Calculated properties

According to PET-OMAD-S (machine-learned potential), indium(II) telluride (#225) has a formation energy of -0.30 eV per atom. Experimentally, InTe (I4/mcm) has a formation enthalpy of -17.2 kcal/mol (298 K).